When In on Si's site at the C core of the basal 90° Shockley partial in SiC (P63mc) (4H polytype, Burgers vector 1/3⟨1-100⟩, line along ⟨11-20⟩, glide plane (0001), core structure: glide set, with the single-period reconstruction, one defect per 12.3 Å of line) is calculated with DFT-r2SCAN (remark: not checked against measurements), the 0/-1 charge-state transition energy in the bulk crystal, away from the dislocation, referenced to the bulk valence band edge is 0.22 eV.
When Zr(NMe2)4 adsorbed on fluorinated rutile SnO2(110), with 4.7 terminal F and 4.7 bridging F per nm² (coverage 0.78 per nm², intact) is calculated with r²SCAN+rVV10 (remark: a lower structure may have been missed; at best metastable, as a reacted form is lower in r2SCAN+rVV10), the net charge of the adsorbed species by Bader partitioning is 1.75 e, the VL shift upon adsorption is -4.24 eV and the modulus of the adsorbate's Hirshfeld-projected spin magnetic moment is 1.99 μB.
When Fe on Ga's site next to interstitial N in wurtzite GaN (P63mc) (net spin 4 μB at charge 0 and 3 μB at charge -1) is calculated with DFT-HSE06, the generalised configuration coordinate offset ΔQ between the 0 and -1 charge states is 1.77 amu^½ Å and the largest single-atom relaxation between charge states 0 and -1 is 0.14 Å.
We ran r²SCAN with semicore states on a Zn atom (bonded to 4 O at 1.99 to 2.05 Å) in amorphous InGaZnO_x (In/Ga/Zn molar ratio 1/3/6) (defect-free, quenched sample 7) (remark: such values missed their lab check; a learned potential made the glass) and found that its ⁶⁷Zn quadrupolar coupling constant C_Q is -13.8 MHz.
We ran PBEsol on r²SCAN geometries on an extra Ni atom in amorphous MgSiO3 (charge 0, mean over cells) (remark: not checked against measurements; a learned potential made the glass) and found that its barrier to diffuse 10 Å from its lowest-energy site is 1.68 eV.
We ran PBEsol on r²SCAN geometries on Cd on Zr's site in ZrC (Fm-3m) (remark: not checked against measurements) and found that its heat of solution of cadmium (references: bulk Cd and bulk Zr) is 7.01 eV.
We ran DFT-r2SCAN on vacancy-trapped bromine in Pd (Fm-3m, No. 225) (Br next to 12 Pd, including the vacancy's formation, Br taken from HBr with release of H2) (remark: not checked against measurements; run without spin, though r2SCAN would give the crystal moments) and found that its E_sol (no ZPE) is 1.71 eV and its ZPE-corrected solution energy is 1.69 eV.
When an O atom (bonded to 3 In and 1 Zn; 2.88 Å from the defect) at an O vacancy holding one H (charge +1; as H on metal; the missing O was bonded to 1 In and 2 Zn; nearest metals Zn at 1.8 Å, Zn at 1.9 Å, In at 2.0 Å, In at 3.2 Å and In at 3.7 Å) in amorphous indium-zinc oxide (5:1 In:Zn) is calculated with LAK on r²SCAN geometries (remark: such values missed their lab check; a learned potential made the glass), the ¹⁷O C_Q is -1.84 MHz.
When Ba/Nb co-substituted Pca2₁ HfO2 (Ba on 6.25% of cation sites, Nb on 12.5% of cation sites) (stress-free, one quasi-random Hf26Nb4Ba2O64 cell) is calculated with DFT-HSE06 (remark: not checked against measurements), the cell parameter a is 5.296 Å, the unit-cell dimension along the b axis is 5.075 Å and the lattice parameter c is 5.091 Å.
We ran r²SCAN+rVV10 on the band of the O-H stretch of OH bonded to Ga (one mode per cell) at the reacting site after the step O-H* + O-ZnEt* → (O)2Zn* + C2H6 (earlier: ZnEt2 binds at O-H and loses Et as C2H6) on amorphous InGaZnO4 with 6.9 OH/nm² (1.2 nm² cell) (remark: not checked against measurements; one small patch, and a learned potential made the glass; the product may have lower forms) and found that its out-of-plane IR intensity per cell is 2.3 km/mol.
We ran HSE06 on r²SCAN geometries on an O atom (bonded to 2 In and 1 Ga; 3.54 Å from the defect) at an O vacancy holding two H (charge +2; as one H on metal and a hydroxyl; the missing O was bonded to 1 In and 2 Ga; nearest metals Ga at 1.8 Å, Ga at 1.9 Å, In at 2.5 Å, Ga at 3.2 Å and Ga at 3.6 Å) in amorphous indium-gallium oxide (1:5 In:Ga) (remark: such values missed their lab check; a learned potential made the glass) and found that its ¹⁷O C_Q is 6.28 MHz.
When a near-interfacial As-centered dangling bond in Al2O3-on-In0.5Ga0.5As(110) (back-bond atoms: 2 Ga, 1 In) (1.0 Å into the In0.5Ga0.5As from interface 1, the upper (110) face of In0.5Ga0.5As against Al2O3, total charge 0, reaction: among the atoms of As• + HF, a step that breaks As-H and forms As-H) is calculated with r²SCAN+rVV10 (remark: one path at one site in one model; a more direct path may be much lower; not checked against measurements), the ΔE_TS vs. DB⁰ + HF(g) is 0.25 eV.
When diamond(100)-(2×1) whose dimer atoms each carry one H, with 4.0 HCl adsorbed per nm² (1.01 nm² cell) is calculated with r²SCAN+rVV10 (remark: a rebuilt layer, which a real surface needn't reach; from a provisional projection), the initial mean ICOHP of intact C–C backbonds, surface C later bonded to 1 added H is -10.65 eV and the mean ICOHP of the intact C–C back bonds after modification, for surface C bonded to 1 added H is -10.71 eV.
We ran r²SCAN with half a core hole on an O atom (neighbours Ga at 1.93 Å (which has 5 O), In at 2.13 Å (5 O), In at 2.14 Å (5 O); 2.8 Å from the defect) at an O vacancy (charge 0; the missing O was bonded to 2 In and 1 Ga; nearest metals Ga at 1.7 Å, In at 1.9 Å, In at 2.4 Å, In at 3.0 Å and Ga at 3.1 Å) in amorphous indium-gallium oxide (2:1 In:Ga) (1 eV broadening, energy scale calibrated to ZnO's measured peak) (remark: not checked against measurements; a learned potential made the glass) and found that its O K-edge absorption cross section at the 1st of 5 peaks is 0.72 Mb, its oxygen K-edge photoabsorption cross section at peak 2 of 5 is 0.93 Mb, its O K-edge NEXAFS cross section at the 3rd of 5 maxima is 0.73 Mb, its O K-edge absorption cross section at the 4th of 5 peaks is 0.93 Mb and its O K-edge absorption cross section at the 5th of 5 peaks is 0.53 Mb.
We ran r²SCAN+rVV10 on an unsupported (100) slab of rutile TiO2 (space group P42/mnm) containing 6 cation layers (2×2 cell, with 1 × (O replaced by 2 Cl) on each face per 54 Å² cell) (remark: not checked against measurements) and found that its effective coordination number (ECoN) of cation layer 1, counted from the surface (average of the two surfaces) is 4.6, its effective coordination number (ECoN) of cation layer 2, counted from the surface (average of the two surfaces) is 5.65 and its effective coordination number (ECoN) of cation layer 3, counted from the surface (average of the two surfaces) is 5.75.
When an indium-on-aluminum substitution (In_Al) in RhAl (Pm-3m, No. 221) is calculated with PBEsol on r²SCAN geometries (remark: not checked against measurements), the heat of solution of indium (references: bulk In and bulk Al) is 1.89 eV.
When one Zr atom on a substrate-free 1T-SnS2 single layer with an isolated S vacancy in the upper atomic plane of S is calculated with rev-vdW-DF2 on r²SCAN+rVV10 geometries (remark: the same calculation in r2SCAN+rVV10 missed its lab check; a lower state that displaces an atom of the sheet isn't counted), the energy change from an adatom on the pristine sheet to the most stable site is -2.19 eV.
When the reaction N2H4* → NH2NH* + H* on Ir(111) precovered with 1.2 (EtCp) per nm² (1.61 nm² cell) is calculated with optB88-vdW//rev-vdW-DF2 (remark: the same calculation in rev-vdW-DF2 missed its lab check on clean surfaces' barriers; any barrier to entering the layer is left out), the E_TS relative to the gas-phase reactant is -0.60 eV.
We ran rev-vdW-DF2 on a 6-atom Zn cluster on Si(100)-(2×1):H with one H on each dimer atom (unreacted with the surface) (remark: the same calculation in r2SCAN+rVV10 missed its lab check; a lower flat form between the capping groups may have been missed; another search's cluster is lower in this method; a larger cell may hold a lower, longer shape; rests on an intact structure that is metastable against reacting with the surface; the flat form isn't level) and found that its energy of the heaped or upright form relative to the flat-lying form is -0.11 eV.
We ran DFT-r2SCAN on a boron-on-gallium substitution paired with a tellurium-on-arsenic substitution (B_Ga–Te_As) in zincblende GaAs (charge +1, C3v symmetry, local vibrational mode: the highest of 2, 2-fold degenerate) and found that its fractional contribution of the defect's boron atom to the kinetic energy of the mode is 0.93, its kinetic energy distribution (KED) fraction for the most strongly contributing of 3 As atoms located 2.15 Å from the defect B is 0.02, its mode kinetic energy fraction on As at 2.15 Å from the defect B atom (2nd highest value among 3 such neighbors) is 0.02 and its kinetic energy distribution (KED) fraction for the 3rd most contributing of 3 As atoms located 2.15 Å from the defect B is 0.02.
We ran a mean-field microkinetic model on rev-vdW-DF2 (worse than guessing on published processes) on thermal ALD of NiAl on Al/Ni-terminated NiAl(110) from NiCp(NO), then AlH3(N(CH3)3) (doses: 10 Pa for 2 s then 100 Pa for 10 s, with 5 s purges) (remark: this model missed its lab check; the model has no sink for the precursor's carbon, so any that stays limits growth; saturation is unsure, as dense layers rebuild the surface; the cycles deposit an excess of the co-reactant's metal, with solid AlN favoured; the co-reactant alone keeps depositing its own metal) and found that its net Al GPC at 100 °C is 1.3e+06 atoms/nm².
We ran RPBE + defect scattering theory on N at a vacancy of Si near Si on Ti's site in Ti5Si3 (P63/mcm, No. 193) (replacing one 4d Ti atom) (remark: not checked against measurements; only the initial slope, as a whole at.% may add far less; probably only metastable against splitting into two defects) and found that its isotropic average of the dilute-limit defect resistivity per at.% is 114 μΩ cm per at.%.
We ran HSE06-D3(BJ)//r²SCAN+rVV10 on the reaction Si2Cl6 → SiCl3* + SiCl3* (dissociative adsorption; SiCl3 = trichlorosilyl) on adsorbate-free AlN(10-10) (0.93 nm² cell) (remark: not checked against measurements) and found that its E(product) − E(separated reactants) is -3.88 eV.
When a Cl atom (in Cl5Si2; bonded to Si; one of 4 alike) of the adsorbed product of the step O-H* + Si2Cl6 → O-Si(SiCl3)Cl2* + HCl (SiCl3 = trichlorosilyl) on hydroxylated (111) surface of bixbyite-type In2O3 with a bridging OH coverage of 3.4 nm⁻² (coverage 0.56 per nm²) is calculated with HSE06 ΔSCF on r²SCAN+rVV10 geometries (remark: not checked against measurements; the product may have lower forms), the Cl 2p3/2 core-level shift (CLS) from the line of Cl bound to Si in gas-phase Si2Cl6 is -2.40 eV.
When NH3-promoted Si–N hydrolysis of the silicon nitride model cluster Si(OH)2F-NHSiH3 in water (3 further explicit waters, etchant at 1 mol/L, associative path) is calculated with PBE0-D3(BJ)/SMD//B3LYP-D4 (remark: this method missed its lab check), the Gibbs energy ΔG of the post-reactive complex relative to the reactants at infinite separation (25 °C) is -28.4 kJ/mol.
When the gas-phase protolysis WHCp2F + HF → WCp2F2 + H2 is calculated with ωB97X-D3(BJ), the ΔS‡ (298 K, 1 bar, singlet path, relative to separated reactants) is -152.1 J/(mol K) and the ΔZPE‡ (singlet path, relative to separated reactants) is 5.0 kJ/mol.
When the reaction Si-N + HBr → Si-Br + H-N of one molecule with one Si-N bond in a-Si4O5N2 (at one 1.62 Å bond picked for a low transition state, with the attacked Si bonded to 4 N, and the leaving N to 2 Si at an angle of 142° to the bond) is calculated with PBE0-D3(BJ) on r²SCAN+rVV10 geometries (remark: a learned potential made the glass; the attacked bond doesn't fully break), the computed E_g(Γ) of the product cell is 6.13 eV.
We ran PBEsol ΔSCF on HSE06 geometries on a Hf atom (bonded to 6 O at 1.97 to 2.70 Å and 1 N at 2.05 Å; bonded to the added N; 1.3 Å into the orthorhombic Hf0.5Zr0.5O2 from the interface) at an O vacancy with added N (charge -1; 0.3 Å into the orthorhombic Hf0.5Zr0.5O2 from the interface) in a stack of orthorhombic Hf0.5Zr0.5O2(100)/amorphous SiO2 stack (remark: atoms' shifts narrowly missed their lab check; one small model of the interface; the alloy is an ordered stand-in; the frozen core made Hf's shifts 21% too large in test molecules) and found that its ΔE_B(Hf 4f) relative to the same atom in the defect-free system is -0.71 eV, its Hf 4f core-level shift in the initial-state approximation, with respect to the same atom in the absence of the defect is -0.63 eV and its final-state contribution to the Hf 4f core-level shift relative to the same atom without the defect is -0.08 eV.
When Al(CH3CH(CH2)CH3)2F* → Al(CH3CH(CH2)CH3)2* + F* on the Al-terminated D0₂₃ ZrAl3(110) surface is calculated with r²SCAN+rVV10//rev-vdW-DF2 (remark: this method puts whole depositions too far uphill), the surface reaction energy ΔE, each adsorbate in its own cell is 0.22 eV.
We ran HSE06 on r²SCAN geometries on GaP (F-43m) with Si on 3.12% of the Ga sites (7.7×10²⁰ cm⁻³) (periodic array of neutral dopants, at the undoped r2SCAN lattice, no spin-orbit coupling) (remark: not checked against measurements; the sampled k-points may miss some valleys) and found that its E_F − E_CBM of the pure host at equal electron concentration with a homogeneous compensating background charge is 0.232 eV.
When arsenic-substituted Al0.67Sc0.33N in the wurtzite structure at an anion-site concentration of 8.33% (stress-free, one quasi-random Al32Sc16N44As4 cell) is calculated with DFT-PBEsol (remark: the same calculation in r2SCAN+rVV10 missed its lab check), the k_t² is 9.5 %.
When the aqueous cleavage of the Si-C bond of Si(OH)2F-CH2SiH3 (a cluster model of SiC or SiCO) by OH⁻ with N(CH3)4⁺ (3 further explicit waters, etchant at 1 mol/L, its parts already together, associative path) is calculated with r²SCAN-D4/SMD//B3LYP-D4 (remark: this method missed its lab check; the change with temperature is unreliable), the log10(k_Eyring/s⁻¹) per bond at 80 °C with 1 mol/L pre-associated etchant is -4.3.